Computed values

TlCl (Pm-3m) by HSE06 -> computed Eg^dir 2.73 eV; vs measured: smallest direct gap = 3.42 eV
BaAgBi (P4/nmm) by r²SCAN -> density 7.57 g/cc, energy relative to the most stable decomposition products 73 meV per atom, E_coh 3.12 eV per atom, Fermi-level density of states 0.06 per eV per atom
thallium platinum iodide Tl2PtI6 (P2_1/c, monoclinic) by r²SCAN+rVV10 -> net magnetization 0.00 μB/atom
zirconium tin carbide Zr3Sn2C2 (P-3m1, trigonal) by r²SCAN -> V/N 17.9 A^3/atom
CsRhPtPb2 (I-4m2) by PBE -> E_f -0.16 eV per atom
ScAl2N3 (Cmc21) by r²SCAN -> density 3.39 g/cc, energy relative to the most stable decomposition products 119 meV per atom, E_coh 5.96 eV per atom
K2AgSbCl6 (P2_1/c, monoclinic), interstitial hydrogen (H_i) by the study of a defect (r²SCAN+rVV10, against HSE06's band edges) -> defect formation energy for a midgap Fermi level, minimized over the allowed atomic chemical potentials 1.61 eV, formation energy of H_i⁺ at the VBM 0.63 eV
Fe2P-type Pt2Ge by r²SCAN -> net magnetization 0.00 μB/atom